Calculated properties

* thermal Ru ALD recipe on Ru(0001) with Ru(CH2CHCH2)2(cycloocta-1,5-diene) dosed first and HCOOH second, doses: 10 Pa for 2 s then 100 Pa for 10 s, with 5 s purges, cod: 1,5-cyclooctadiene: a mean-field microkinetic model on rev-vdW-DF2 (worse than guessing on published processes) (remark: this model missed its lab check; the model has no sink for the precursor's carbon, so any that stays limits growth; self-limited growth) net Ru GPC at 400 °C 1.2 atoms/nm²
* thermal ALD of RuSi on Ru/Si-terminated CsCl-type RuSi(110) from Ru(chd)(CO)3, then SiH3N(CH3)2, doses: 10 Pa for 2 s then 100 Pa for 10 s, with 5 s purges, chd: 1,3-cyclohexadiene: a mean-field microkinetic model on optB88-vdW//rev-vdW-DF2 (worse than guessing on published processes) (remark: this model missed its lab check; growth from the precursor alone may be false; the model has no sink for the precursor's carbon, so any that stays limits growth; unlimited, CVD-like growth from an endless supply of gas, off the film's composition, with solid C favoured) net Ru GPC at 400 °C 2.7 atoms/nm², net Si GPC at 400 °C 4.0 atoms/nm²